Simulation summary

reaction Co(iPr-dad)2* → Co(CH3CH(CH3)NCHCNCH(CH3)CH3)(iPr-dad)* + H* on Co/Si-terminated CoSi(100) precovered with 20.5 Co per nm², 1.56 nm² cell, iPr-dad: 1,4-diisopropyl-1,4-diazabutadiene; RPBE//rev-vdW-DF2 (remark: a structure isn't fully relaxed; may include the slab's own magnetism; it binds differently on the clean surface); change in apparent activation energy relative to the clean surface, both measured from the gas phase: -0.05 eV
gas-phase dissociative ionization e⁻ + IrCp(NH3) → Ir(NH3) + Cp⁺ + 2 e⁻; PBE0-D3(BJ)//ωB97X-D3(BJ) (remark: not checked against measurements); 0 K thermochemical threshold energy: 11.81 eV